Computed values

BHBr2 + SiH4 → BH2Br + SiH3Br TS (ligand exchange, gas phase), singlet path by ωB97X-D3(BJ) -> B-Br distance (breaking bond) 2.10 Å, B-Br Mayer bond order (breaking bond) 0.82, Si-H distance (breaking bond) 1.84 Å, Si-H Mayer bond order (breaking bond) 0.30, B-H distance (forming bond) 1.24 Å, B-H Mayer bond order (forming bond) 0.65
4H-silicon carbide, O_i–Ga_Si, 4H polytype, charge 0, spin 1/2, on the quasi-cubic site of Si, about Cs symmetry, nucleus: Si with 4 C at 1.86 to 1.89 Å, 4.46 Å from the atom with the most spin, mean of 2 alike by HSE06 (remark: the isotropic part lacks core polarization) -> principal ²⁹Si hyperfine value (smallest in size) -10.3 MHz, principal ²⁹Si hyperfine value (middle in size) -10.5 MHz, principal ²⁹Si hyperfine value (largest in size) -14.8 MHz
O-site F in amorphous In-Ga mixed oxide ([In]:[Ga] = 1:5), at an O site originally bonded to Ga at 1.87 Å, Ga at 1.94 Å, In at 2.16 Å by HSE06 (remark: a learned potential made the glass; not checked against measurements; one site in one model) -> Fermi level, counted upwards from the conduction band minimum, at which the ion takes two electrons and parts into a neutral O vacancy and a distant ion (charge +1) 0.36 eV
non-crystalline Ti48Al12C40, melt-quenched, atoms at rest by PBEsol + Kubo-Greenwood (remark: the same calculation in r2SCAN missed its lab check on glasses; some light atoms bonded to each other; a learned potential made the glass) -> residual resistivity 225 μΩ cm
gas-phase reaction Hf(CH3O)3F + CH3OH → Hf(CH3O)4 + HF by CCSD(T)//ωB97X-D3(BJ) (remark: the same calculation in ωB97M-V missed its lab check on transition metals' reaction enthalpies) -> reaction enthalpy at 298 K 42.4 kJ/mol
HZO (space group Pc, No. 7), H_i–Ti_Hf, polar orthorhombic phase, Hf and Zr in alternate (001) planes, charge 0, spin 1/2, about C1 symmetry, nucleus: Zr with 7 O at 2.04 to 2.26 Å, 3.33 Å from the atom with the most spin by PBEsol on HSE06 geometries (remark: hardly checked against measurements for such a metal; the isotropic part is numerically unsure by about 3 MHz; the isotropic part lacks core polarization) -> isotropic ⁹¹Zr hyperfine coupling a -4.47 MHz
a-InGaZnO (In:Ga:Zn = 4:1:1), O atom (neighbours Zn at 1.90 Å (which has 3 O), In at 2.11 Å (5 O), In at 2.14 Å (6 O), In at 2.46 Å (6 O); 2.28 Å from the defect) at an O vacancy (charge +2; the missing O was bonded to 2 In and 1 Zn; nearest metals In at 2.3 Å, Zn at 2.4 Å, In at 2.6 Å, Zn at 2.9 Å and In at 3.1 Å) by LAK on r²SCAN geometries (remark: such values missed their lab check; a learned potential made the glass; the sign means little, as η is near 1) -> quadrupole coupling C_Q of ¹⁷O -1.52 MHz, field-gradient asymmetry η 0.96
nickel monosilicide (space group Pnma, No. 62), C_Ni–O_Ni defect pair, with both C and O off-center,, MnP type structure, 96-site supercell, 2.59 Å apart, on lattice sites 3.85 Å apart, sharing 2 host neighbours, C beside 4 Si and 1 Ni, O beside 3 Si by r²SCAN -> shortest O-Si distance 1.74 Å, displacement of O off the lattice site 1.20 Å
CH3CH(CH3)OH adsorbed on PF3-precovered Ir(111) with 2.9 PF3 per nm², 1.03 nm² cell by rev-vdW-DF2 -> shortest bond from adsorbate O to surface Ir 2.23 Å, longest C-C bond length within the adsorbate 1.52 Å, C-O bond length within the adsorbate 1.48 Å
the reaction Si3H8* → SiH3SiH2SiH2* + H* on Si-terminated Mo3Si(110) precovered with 5.9 I per nm², 1.35 nm² cell by harmonic transition-state theory on rev-vdW-DF2 (remark: this method missed its lab check on clean surfaces' barriers; the barrier may be far too high, as the top wasn't joined to the reactant; getting through the layer probably has a higher barrier; no saddle, as the path falls straight to the products) -> log10 of the backward rate constant in s⁻¹ (300 °C, per site at unit coverages) 9.6, log10 of the reaction probability per collision from the gas (300 °C, if the layer doesn't block it) -9.3
In_W substitutional defect in amorphous WSi2, mean over sites by PBEsol on r²SCAN geometries (remark: not checked against measurements; a learned potential made the glass; some hops differ from the host atom's; only 1 site gave a value; sites were chosen for an easy hop of the host's atom) -> activation energy of the vacancy hop relative to W's own (barrier difference less binding) -2.29 eV
gas-phase dissociation AsMe2(tBu) → AsMe2 + tBu by ωB97M-V//ωB97X-D3(BJ) (remark: not checked against measurements) -> bond dissociation energy at 0 K 2.43 eV
a-InGaZnO (In:Ga:Zn = 2:1:3), O atom (bonded to 2 In, 1 Ga and 1 Zn; 3.40 Å from the defect) at an O vacancy (charge 0; the missing O was bonded to 3 In and 1 Zn; nearest metals In at 1.7 Å, Zn at 1.9 Å, In at 2.5 Å, In at 2.6 Å and In at 3.2 Å) by HSE06 on r²SCAN geometries (remark: such values missed their lab check; a learned potential made the glass; includes a lasting rearrangement of the glass) -> quadrupole coupling C_Q of ¹⁷O -2.65 MHz
ferroelectric lithium tantalate, Ni_Li defect by r²SCAN with HSE06 band edges (remark: a charge may not be stable; such peaks were too low in GaN; this method missed its lab check on levels) -> emission peak if radiative (electron capture at charge +2) 2.52 eV
bare Cu(111) slab, C atom (in a molecule with no bond to the surface; bonded to 2 H, C and Si) of intact adsorbed Si(nPr)Cl3, coverage 1.14 per nm² by r²SCAN ΔSCF on r²SCAN+rVV10 geometries (remark: not checked against measurements; at best metastable, as a reacted form is lower) -> core-level C 1s binding-energy shift (relative to C bonded to 2 H, C and Si in gaseous Si(nPr)Cl3, after adding the adsorbate-free surface's work function) -1.18 eV, initial-state part of the C 1s shift (relative to C bonded to 2 H, C and Si in gaseous Si(nPr)Cl3, after adding the adsorbate-free surface's work function) 0.57 eV, final-state (screening) part of the C 1s shift (relative to C bonded to 2 H, C and Si in gaseous Si(nPr)Cl3, after adding the adsorbate-free surface's work function) -1.75 eV
diamond cubic Si (space group Fd-3m), Au on Si's site next to interstitial O, net spin 1 μB at charge 0 and 0 μB at charge -1 by DD-r²SCAN (remark: such values missed their lab check) -> emission width at 0 K (electron capture at charge 0) 0.11 eV, emission width at 0 K (hole capture at charge -1) 0.11 eV
quartz (silica) (space group P3_221, No. 154), Li_i–S_O, net spin 1 μB at charge 0 and 0 μB at charge -1 by r²SCAN (remark: one charge is never the lowest (negative U); such barriers missed their lab check, and real ones can be far lower) -> classical capture barrier from the configuration-coordinate curves (electron capture at charge 0) 0.01 eV, Marcus capture barrier (electron capture at charge 0) 0.00 eV
gas-phase reaction of RuCl4 with HN(CH3)2 to form Ru(N(CH3)2)Cl3 by proton transfer and HCl elimination by ωB97X-D3(BJ) -> Ru-N distance (new bond in the first product) 1.77 Å, Ru-N Mayer bond order (new bond in the first product) 1.29, Hirshfeld charge on the Ru in the first product 0.50 e, H-Cl distance (new bond in the second product) 1.28 Å, H-Cl Mayer bond order (new bond in the second product) 0.99
C on O's site near the interface of amorphous Al2O3 on β-Ga2O3(-201), 0.8 Å into the β-Ga2O3 from interface 1 by HISS (remark: one site in one model; includes a wider rearrangement of the stack; the same calculation in HSE06 missed its lab check) -> transition level above valence band of β-Ga2O3 (+4/0) 3.54 eV
RuO(cymene) adsorbed on Ru(10-15) precovered with 8.9 O per nm², 1.69 nm² cell, cymene: p-cymene by RPBE//rev-vdW-DF2 (remark: the same calculation in rev-vdW-DF2 missed its lab check on clean surfaces; the layer rearranges into a higher form than its reference, and a lower one may exist; the layer has a lower arrangement that the search missed; the search may have missed a lower arrangement of the layer) -> formation energy (against Ru(s), CH4(g), H2O(g) and H2(g)) 11.24 eV
rock-salt MgO with 4 Ba for Mg in 16 formula units, one quasi-random cell, stress-free, space group P1, pseudocubic axes a ≤ b ≤ c by PBEsol (remark: not checked against measurements; the rock-salt cell is probably only metastable; the rock-salt cell is partly reconstructed; includes local shifts around the defects) -> mean polar displacement of Mg along a 0.074 Å, mean polar displacement of Mg along b 0.258 Å, mean polar displacement of Mg along c 0.202 Å, ionic polarization from formal charges 28.2 μC/cm²
Y (space group P63/mmc), (0001) surface, 17.1 Å slab, relaxed in the 1×1 cell, cut between atomic planes 2.85 Å apart, for the outermost Y atom by r²SCAN (remark: a lower, probably false magnetic state was set aside) -> outward displacement from the bulk site -0.04 Å, lateral displacement from the bulk site 0.00 Å, shortest Y-Y distance 3.512 Å
In_Ta substitutional defect in amorphous Ru37Ta37N26, mean over sites by PBEsol on r²SCAN geometries (remark: not checked against measurements; a learned potential made the glass; some hops differ from the host atom's; only 1 site gave a value; sites were chosen for an easy hop of the host's atom) -> binding energy to a neighbouring Ta vacancy (positive if they attract) 0.29 eV, activation energy of the vacancy hop relative to Ta's own (barrier difference less binding) -1.28 eV
Ge4SeS3 (space group P-1), Re on Ge's site, an ordered alloy, on the 2i site with 2 S + 1 Se neighbours at a mean 2.48 Å by G₀W₀@r²SCAN + r²SCAN+rVV10 relaxation energies (remark: spin-orbit coupling matters here, and is left out; less sure for a partly filled d or f shell; not converged with the cell's size; not checked against measurements) -> transition level above valence band (0/-1) 0.69 eV